{"compound": "Sr2Co2O5", "space_group": "P4/mmm", "system": "N substituting for O (site 2 of 2), 20% N", "method": "LAK", "remark": "doubtful", "DOS near EF (about ±0.4 eV) [states/eV per atom]": 0.340, "electron spin polarization in an energy window around EF [%]": -61.86}
{"compound": "trigonal Pt3 S2 Se4", "space_group": "P-3m1", "system": "neutral Se-site vacancy (VSe) (site 2 of 2), 36-atom supercell", "method": "GFN1-xTB (tight binding)", "DOS near EF (about ±0.4 eV) [states/eV per atom]": 0.349}
{"compound": "HfZrMo4", "space_group": "F-43m", "system": "neutral Zr vacancy, 24-atom cell", "method": "PBE", "DOS near EF (about ±0.4 eV) [states/eV per atom]": 0.787}
{"compound": "cubic Pd", "space_group": "Fm-3m", "system": "substitutional Pt (PtPd), site fraction 1/27", "method": "SCAN", "remark": "doubtful", "DOS near EF (about ±0.4 eV) [states/eV per atom]": 1.516}
{"compound": "HfZrTiN3", "space_group": "P3m1", "system": "neutral Zr-on-Ti antisite, 24-atom cell", "method": "LDA", "DOS near EF (about ±0.4 eV) [states/eV per atom]": 0.327}
{"compound": "tetragonal Hf1 N3 Ti2", "space_group": "I4/mmm", "system": "neutral Hf-site vacancy (VHf), 30-atom supercell", "method": "r2SCAN", "DOS near EF (about ±0.4 eV) [states/eV per atom]": 0.324}
{"compound": "orthorhombic Si1 Ta1", "space_group": "Cmmm", "method": "PBE", "DOS near EF (about ±0.4 eV) [states/eV per atom]": 0.429}
{"compound": "tetragonal Al1 H4 Th2", "space_group": "I4/mcm", "system": "neutral Al-site vacancy (VAl), 42-atom supercell", "method": "optB88-vdW", "DOS near EF (about ±0.4 eV) [states/eV per atom]": 0.375}
{"compound": "NiAs-type CrSb", "space_group": "P63/mmc", "system": "(11-20) surface, 6.0 Å film", "method": "LDA", "DOS near EF (about ±0.4 eV) [states/eV per atom]": 0.697, "electron spin polarization in an energy window around EF [%]": 23.64, "max. atomic spin moment ms [Bohr magnetons]": 3.822}
{"compound": "hexagonal Cu3 Sn1", "space_group": "P63/mmc", "system": "neutral Sn-site vacancy (VSn), 24-atom supercell", "method": "PBEsol", "DOS near EF (about ±0.4 eV) [states/eV per atom]": 0.293}
{"compound": "MoRe3S4Te4", "space_group": "R3m", "system": "Sb substituting for Mo, 1 in 4", "method": "r2SCAN+D3(BJ)", "DOS near EF (about ±0.4 eV) [states/eV per atom]": 0.267}
{"compound": "bcc Nb", "system": "substitutional Sc (ScNb), site fraction 1/32", "method": "PBE", "DOS near EF (about ±0.4 eV) [states/eV per atom]": 1.414}
{"compound": "CeIr2Si2", "space_group": "Cmme", "system": "Ga substituting for Si (5-fold site), 1 in 12", "method": "LDA", "DOS near EF (about ±0.4 eV) [states/eV per atom]": 1.189, "electron spin polarization in an energy window around EF [%]": 8.66, "max. atomic spin moment ms [Bohr magnetons]": 0.136}
{"compound": "HfTiSe4", "space_group": "P-3m1", "method": "LAK", "remark": "doubtful: the average over energy may be far from the value at the Fermi level itself, and can even change the other way", "DOS near EF (about ±0.4 eV) [states/eV per atom]": 0.136}
{"compound": "hexagonal Ba1 Cu1 P1", "space_group": "P63/mmc", "system": "Ge atom occupying a P lattice site (GeP), site fraction 1/8", "method": "PW91", "DOS near EF (about ±0.4 eV) [states/eV per atom]": 0.280}
{"compound": "osbornite (TiN)", "system": "neutral interstitial O (O_i), 32-atom supercell", "method": "PBE", "DOS near EF (about ±0.4 eV) [states/eV per atom]": 0.430}